Compound  Space group  System  Method  Remark  Result
Sc2Te  No. 139  -  HISS  -  bulk modulus 79 GPa
Ag2SeI4  No. 87  -  optB88-vdW  -  elastic constant C13 9.66 GPa; elastic constant C33 30.52 GPa; elastic constant C44 5.88 GPa; νH 0.296; polycrystalline longitudinal sound velocity 2.222 km/s; transverse acoustic velocity vT in polycrystalline form 1.196 km/s
Cu5InTe  No. 123  lattice parameters set to Ni5InTe values  optB86b-vdW  -  D(E) averaged from about 0.2 eV below to about 0.2 eV above EF 0.263 states/eV per atom
Ba2SrNa  F-43m  on the lattice of Ba2SrCa  r2SCAN  -  e-ph coupling constant 0.974; electronic mean free path ℓ at 300 K 2.431 nm
TaIr3Al2  No. 123  -  AM05  -  volume per atom 14 A^3/atom
YScC  No. 10  under uniaxial strain of +1.6% in the [010] direction  AM05  -  calculated electronic band gap 0.0 eV
InSeI  C2/m  -  rVV10  doubtful: it relaxed to a cell whose proportions differ from the given one's by over 8%  bulk modulus 19 GPa
ZrAuAl  P-6m2  -  r2SCAN+rVV10  -  D(E) averaged from about 0.2 eV below to about 0.2 eV above EF 0.526 states/eV per atom; mean magnitude of the group velocity on the Fermi surface 4.642 10⁵ m/s; intraband plasma frequency ωp (isotropic average) 4.299 eV; in-plane Drude plasma frequency 3.723 eV; ħω_p,c 5.267 eV; direction-averaged ρλ 14.23 10⁻¹⁶ Ω m²